Ba-Mg-Zn compound Ba3MgZn2 (No. 123) by DFT (r2SCAN) -> formation energy -0.12 eV per atom
TaTeSe (P21/m) by r2SCAN+rVV10 -> formation energy -0.64 eV per atom
Y2Ni4RuGa3 (P-4m2) by DFT (r2SCAN) -> formation energy -0.50 eV per atom
Ba2Ag5Zn4 (C2/m) by DFT (r2SCAN) -> formation energy -0.16 eV per atom
copper iron oxide Cu2FeO4 (No. 141) by r2SCAN+U -> formation energy -0.97 eV per atom
scandium zinc germanide ScZnGe (No. 194) by DFT (r2SCAN) -> formation energy -0.62 eV per atom
Nb4CTe5 (C2/m) by DFT (r2SCAN) -> formation energy -0.55 eV per atom
Mg5Ga2Al (P63/mmc) by DFT (r2SCAN) -> formation energy -0.04 eV per atom